Calculations on an F atom (bonded to Mo; one of 3 alike) of intact adsorbed MoF6 on amorphous HfO2 with 6.7 F per nm² (coverage 0.84 per nm²) with HSE06 ΔSCF on r²SCAN+rVV10 geometries (remark: its lab check passed, but had no case like this; one small patch, and a learned potential made the glass; the surface is metastable, as it has a lower form; a bond of the surface opens; less sure, as electrons probably drifted into a level that the hole pulls down) yield a F 1s core ionization energy (relative to the vacuum level of the surface with no adsorbate, calibrated using one experimental peak) of 690.68 eV.